Computed values

DFT (LDA) run on GaB3N2As2 [R3m] (remark: doubtful: it includes the strain energy of another functional's geometry) finished: formation energy from the elements = -0.35 eV/atom
SevenNet-l3i5 (machine-learned potential) run on CdIn2HfO6 [P-6m2] finished: formation energy from the elements = -1.80 eV/atom
PET-OMat-S (machine-learned potential) run on Ga2NAs [R3m] finished: formation energy from the elements = -0.09 eV/atom
r²SCAN+D3(BJ)-ATM run on WSiGe [P3_212] finished: formation energy from the elements = -0.02 eV/atom
DFT (LDA) run on HfVO4 [Pmn2_1] (remark: doubtful: it includes the strain energy of another functional's geometry) finished: formation energy from the elements = -3.21 eV/atom
DFT (r2SCAN) run on Ge3C2Si [P63/mmc] finished: formation energy from the elements = 1.00 eV/atom
PBE+U run on Rb2Fe2O3F2 [C2/m] finished: formation energy from the elements = -2.18 eV/atom
DFT-PBEsol run on double perovskite Ba2ScTaO6 finished: formation energy from the elements = -3.33 eV/atom
DFT (r2SCAN) run on Ta3W4Ag [Pm] (remark: doubtful: it includes the strain energy of another functional's geometry) finished: formation energy from the elements = 0.18 eV/atom
DFT-PBEsol run on La4FeRu3Si4 [I-42m] finished: formation energy from the elements = -0.74 eV/atom
PET-MAD-S 1.6 (machine-learned potential) run on orthorhombic GeS [Pnma] (remark: doubtful: it includes the strain energy of another functional's geometry) finished: formation energy from the elements = -0.26 eV/atom; vs measured: formation enthalpy -69 kJ/mol (orthorhombic)
DFT-PBE run on Ba2CaIrO6 [Fm-3m] finished: formation energy from the elements = -2.18 eV/atom